First-principles data

DFT-r2SCAN predicts that Ti substituting for Hf (site 1 of 2) in trigonal ordered HfTa₀.₅Nb₁.₅N₃ (P3m1) (1 in every 8 substituted) (remark: doubtful) has a substitution energy E_sub of -0.19 eV.
HISS gives orthorhombic AlYC(110) (Cmcm) (9.7 Å thick film) (remark: doubtful: it includes the strain energy of another functional's geometry) a surface energy γ of 2.34 J m⁻².
DFT-r2SCAN gives the (100) surface of Ti6RhCu (I4/mmm) (10.6 Å film) a surface energy γ of 1.98 J m⁻².
HISS predicts that the (101) surface of MgZr4Cu (P4/mmm) (12.1 Å film) has a computed energy gap of 0.00 eV.
DFT-r2SCAN predicts that a neutral Si-on-Ge antisite in orthorhombic La₅GeSi₂ (Fmmm) (32-site supercell) has an electronic DOS in a window of about ±0.4 eV centered on the Fermi energy of 0.858 states/eV per atom.
DFT-PBEsol predicts that a (100) thin film of CuAg₂Mg (approximately 10 Å in thickness, {110}-oriented in the parent tetragonal frame, gold in place of the outermost silver) has an electronic DOS in a window of about ±0.2 eV centered on the Fermi energy of 0.347 states/eV per atom.
DFT (LDA) predicts that Ta substituting for Nb in orthorhombic NbScO₄ (Pnc2) (1 in every 8 substituted) (remark: doubtful: it includes the strain energy of another functional's geometry) has a substitution energy E_sub of -0.78 eV.
PET-OMAD-S (machine-learned potential) predicts that C substituting for N in Ti4BN2 (Cmcm) (1 in 12) has a substitution energy E_sub of 2.26 eV.
PBEsol+DMFT predicts that tetragonal GaZnCo₂Ir₂Ti₂ (P-4m2) has a largest screened d-shell local moment in the paramagnetic phase of 0.443 μ_B and a largest equal-time local magnetic moment of any d shell of 1.560 μ_B.
DFT-PBEsol gives orthorhombic InBi₂SbTe₆ (Imm2) (remark: without LO-TO splitting) a top zone-centre optical mode of 128 cm⁻¹.
optB88-vdW predicts that P substituting for Sn in alpha-SnO (P4/nmm) (1 in 16) has an electronic DOS in a window of about ±0.4 eV centered on the Fermi energy of 0.086 states/eV per atom.
r2SCAN+SOC gives orthorhombic PdSr₂Ba(001) (Cmcm) (5.2 Å thick film) a work function of 2.37 eV.
DFT-HSE06 predicts that tetragonal ZnBa₃N₂O(110) (P4/mmm) (11.5 Å thick film) has an ionization potential (IP) of 2.74 eV.
MS0 predicts that a two-dimensional (2D) nanosheet of monoclinic TiHf₂Se₄Te₂ (C2/m) (number of layers: 1) has an electronic DOS in a window of about ±0.2 eV centered on the Fermi energy of 0.244 states/eV per atom.
PET-OMAD-S+D3(BJ) (machine-learned potential) gives Na substituting for Mg in triclinic Al₂MgBa₂As₄ (P-1) (1 in every 4 substituted) a substitution energy E_sub of 0.73 eV.
DFT-r2SCAN gives a neutral vacancy on the In sublattice in rhombohedral InBiF₆ (R-3) (32-site supercell) a computed maximum bandgap in the neighbourhood of the Fermi energy of 3.171 eV and a computed E_gap (HOMO-LUMO) of 0.583 eV.